Calculated properties

formula  space group  functional  remark  result
FePd2Au  P4/mmm  DFT (r2SCAN)  -  largest atomic moment 3.43 μB; magnetisation 0.75 T; size of the spin polarisation at Fermi level 40 %; lead of parallel spins over the best other order 13 meV per magnetic atom
CrBe7Sn8Sb16  I-4, #82  HSEsol  -  largest atomic moment 3.72 μB; magnetisation 0.05 T
brownmillerite (Ca2FeAlO5)  -  r²SCAN+U  -  largest atomic moment 3.88 μB; magnetisation 0.00 T; lead of parallel spins over the best other order -222 meV per magnetic atom
GdAg3Br6  C2, #5  r²SCAN+rVV10  the magnetic order is undecided  largest atomic moment 6.96 μB; magnetisation 0.29 T; lead of parallel spins over the best other order 0.0 meV per magnetic atom